{"formula": "[Sc(C₂HO₄)(H₂O)₅]²⁺ complex in water", "case": "distorted pentagonal bipyramidal, singlet, ligand bound by 2 carboxyl O, protonated at carboxyl O; ligand, in any protonation state: oxalate", "xc": "ωB97M-V/SMD//B3LYP-D4 with no outer waters", "intrinsic atomic orbital charge on Sc [e]": 1.50, "intrinsic atomic orbital charge on the oxalate ligand [e]": -0.53, "mean intrinsic atomic orbital charge per water ligand [e]": 0.21, "intrinsic atomic orbital charge on the most positive H [e]": 0.453}